First-principles data

* GeHgRb2Se4 [I-4]: DFT (r2SCAN) direction-averaged hole mass m_h (harmonic mean) 0.776 m_e
* Fe2K2O5Rb4 [Cm], Va_O^{0} center (site 3 of 3), 26-atom cell, from the pure elements: r²SCAN+rVV10 formation enthalpy 5.3 eV
* HgMg2Se2Te [Cmc21]: EV93 (remark: doubtful) effective mass of electrons 0.21 m_e
* Ba3Ta2O7 [I4/mmm], neutral C interstitial, 24-atom cell, from the pure elements: MACE-MPA-0 (machine-learned potential) formation enthalpy 2.1 eV